According to r2SCAN, Y5Cu3 (P-1) has a PDOS(EF) of yttrium 4d orbitals per eV per atom of Y of 1.19 and a PDOS(EF) of copper 3d orbitals per eV per atom of Cu of 0.082.
At the r2SCAN level, CaRhPtGe2 (I-4m2) shows a PDOS(EF) of calcium 3d orbitals per eV per atom of Ca of 0.30, a PDOS(EF) of rhodium 4d orbitals per eV per atom of Rh of 0.81, a PDOS(EF) of platinum 5d orbitals per eV per atom of Pt of 0.44, a PDOS(EF) of germanium 4s orbitals per eV per atom of Ge of 0.026 and a PDOS(EF) of germanium 4p orbitals per eV per atom of Ge of 0.37.
At the r2SCAN level, La2Rh4SnGe3 (P-4m2) shows a PDOS(EF) of lanthanum 5d orbitals per eV per atom of La of 0.67, a PDOS(EF) of lanthanum 4f orbitals per eV per atom of La of 0.082, a PDOS(EF) of rhodium 4d orbitals per eV per atom of Rh of 0.49, a PDOS(EF) of tin 5s orbitals per eV per atom of Sn of 0.036, a PDOS(EF) of tin 5p orbitals per eV per atom of Sn of 0.42 and a PDOS(EF) of germanium 4s orbitals per eV per atom of Ge of 0.054.
According to r2SCAN, Mg3RhPd2In3 (P-62m) has a PDOS(EF) of rhodium 4d orbitals per eV per atom of Rh of 0.74, a PDOS(EF) of palladium 4d orbitals per eV per atom of Pd of 0.14, a PDOS(EF) of indium 5s orbitals per eV per atom of In of 0.088 and a PDOS(EF) of indium 5p orbitals per eV per atom of In of 0.46.
According to r2SCAN, Sr4Pt2Au (R-3m) has a PDOS(EF) of strontium 4d orbitals per eV per atom of Sr of 0.65, a PDOS(EF) of platinum 5d orbitals per eV per atom of Pt of 0.14 and a PDOS(EF) of gold 5d orbitals per eV per atom of Au of 0.018.
At the r2SCAN level, Sc4RhAl12 (Im-3m) shows a PDOS(EF) of scandium 3d orbitals per eV per atom of Sc of 0.53, a PDOS(EF) of rhodium 4d orbitals per eV per atom of Rh of 0.16 and a PDOS(EF) of aluminum 3p orbitals per eV per atom of Al of 0.17.
At the r2SCAN level, Ti4CoIr3 (I4/mmm) shows a PDOS(EF) of titanium 3d orbitals per eV per atom of Ti of 0.80, a PDOS(EF) of cobalt 3d orbitals per eV per atom of Co of 0.13 and a PDOS(EF) of iridium 5d orbitals per eV per atom of Ir of 0.55.
At the r2SCAN level, LaRh3Sn2 (P6/mmm) shows a PDOS(EF) of lanthanum 5d orbitals per eV per atom of La of 0.51, a PDOS(EF) of lanthanum 4f orbitals per eV per atom of La of 0.050, a PDOS(EF) of rhodium 4d orbitals per eV per atom of Rh of 0.31, a PDOS(EF) of tin 5s orbitals per eV per atom of Sn of 0.053 and a PDOS(EF) of tin 5p orbitals per eV per atom of Sn of 0.32.
According to r2SCAN, CuAl2Se4 (I-42m) has a PDOS(EF) of copper 3d orbitals per eV per atom of Cu of 0.98, a PDOS(EF) of aluminum 3p orbitals per eV per atom of Al of 0.036 and a PDOS(EF) of selenium 4p orbitals per eV per atom of Se of 0.74.
At the r²SCAN+rVV10 level, BaPd2GeSe4 (I-42m) shows a PDOS(EF) of barium 5d orbitals per eV per atom of Ba of 0.049, a PDOS(EF) of palladium 4d orbitals per eV per atom of Pd of 0.33, a PDOS(EF) of germanium 4s orbitals per eV per atom of Ge of 0.034, a PDOS(EF) of germanium 4p orbitals per eV per atom of Ge of 0.062 and a PDOS(EF) of selenium 4p orbitals per eV per atom of Se of 0.16.
According to r2SCAN, Ti3NbB4 (Amm2) has a PDOS(EF) of titanium 3d orbitals per eV per atom of Ti of 0.86, a PDOS(EF) of niobium 4d orbitals per eV per atom of Nb of 0.53 and a PDOS(EF) of boron 2p orbitals per eV per atom of B of 0.076.
According to r2SCAN, Sr2Au4SnGe3 (P-4m2) has a PDOS(EF) of strontium 4d orbitals per eV per atom of Sr of 0.30, a PDOS(EF) of gold 5d orbitals per eV per atom of Au of 0.11, a PDOS(EF) of tin 5s orbitals per eV per atom of Sn of 0.074, a PDOS(EF) of tin 5p orbitals per eV per atom of Sn of 0.40, a PDOS(EF) of germanium 4s orbitals per eV per atom of Ge of 0.060 and a PDOS(EF) of germanium 4p orbitals per eV per atom of Ge of 0.47.
At the r2SCAN level, LaAu3Ge2 (C2/m) shows a PDOS(EF) of lanthanum 5d orbitals per eV per atom of La of 0.42, a PDOS(EF) of lanthanum 4f orbitals per eV per atom of La of 0.091, a PDOS(EF) of gold 5d orbitals per eV per atom of Au of 0.083, a PDOS(EF) of germanium 4s orbitals per eV per atom of Ge of 0.037 and a PDOS(EF) of germanium 4p orbitals per eV per atom of Ge of 0.31.
At the r2SCAN level, Sc3AuC (Imma) shows a PDOS(EF) of scandium 3d orbitals per eV per atom of Sc of 0.97, a PDOS(EF) of gold 5d orbitals per eV per atom of Au of 0.066 and a PDOS(EF) of carbon 2p orbitals per eV per atom of C of 0.12.
At the r2SCAN level, BaLa2Ni (R3m) shows a PDOS(EF) of barium 5d orbitals per eV per atom of Ba of 1.00, a PDOS(EF) of lanthanum 5d orbitals per eV per atom of La of 0.98, a PDOS(EF) of lanthanum 4f orbitals per eV per atom of La of 0.081 and a PDOS(EF) of nickel 3d orbitals per eV per atom of Ni of 0.13.
According to r2SCAN, Fe6GeB2 (Immm) has a PDOS(EF) of iron 3d orbitals per eV per atom of Fe of 0.67, a PDOS(EF) of germanium 4s orbitals per eV per atom of Ge of 0.035, a PDOS(EF) of germanium 4p orbitals per eV per atom of Ge of 0.22 and a PDOS(EF) of boron 2p orbitals per eV per atom of B of 0.18.